{"compound": "ordered Cd0.25Zn0.75Se0.75Te0.25", "space_group": "No. 25", "method": "LDA+U", "orientationally averaged effective hole mass (harmonic average) [mₑ]": 0.181}
{"compound": "ZnN6", "space_group": "No. 5", "method": "optB88-vdW", "orientationally averaged effective hole mass (harmonic average) [mₑ]": 1.638}
{"compound": "TiGeO4", "space_group": "No. 119", "system": "biaxial ε∥ = +2.4%, (001) plane", "method": "r2SCAN", "orientationally averaged effective hole mass (harmonic average) [mₑ]": 1.774}
{"compound": "AlSc2N3", "space_group": "No. 63", "method": "r2SCAN", "orientationally averaged effective hole mass (harmonic average) [mₑ]": 0.400}
{"compound": "ScZn2LiSe4", "space_group": "No. 121", "method": "r2SCAN", "orientationally averaged effective hole mass (harmonic average) [mₑ]": 1.114}
{"compound": "AlInCaTe4", "space_group": "No. 125", "method": "r2SCAN", "orientationally averaged effective hole mass (harmonic average) [mₑ]": 0.531}
{"compound": "ordered InBr0.6I0.4", "space_group": "No. 12", "method": "LDA", "orientationally averaged effective hole mass (harmonic average) [mₑ]": 0.240}
{"compound": "CuRb2KO2", "space_group": "No. 139", "method": "r2SCAN", "remark": "doubtful", "orientationally averaged effective hole mass (harmonic average) [mₑ]": 3.030}